Calculated properties

gas-phase ion-pair formation e⁻ + Fe(acac)3 → Fe(acac)2⁺ + acac⁻ + e⁻, acac: acetylacetonato; r2SCAN-D4//ωB97X-D3(BJ) (remark: not checked against measurements); thermochemical threshold energy at 0 K 6.11 eV
gas-phase dissociative electron attachment e⁻ + ZrCl3(dmae) → ZrCl3 + dmae⁻, dmae: 2-dimethylaminoethoxo; r2SCAN-D4//ωB97X-D3(BJ) (remark: not checked against measurements); thermochemical threshold energy at 0 K 3.70 eV